According to r²SCAN+rVV10, Fm-3m NdTe(100) on P63/mmc MoSe2(0001) has a minimum interfacial distance of 2.99 Å and an interface dipole barrier of -1.38 eV.
According to r²SCAN+rVV10, wurtz-kesterite Ag2ZnSiS4(010) deposited on cubic BaSnO3(100) has an interfacial work of separation of 0.898 J/m2, a minimum interfacial distance of 1.97 Å and an interface dipole barrier of 1.13 eV.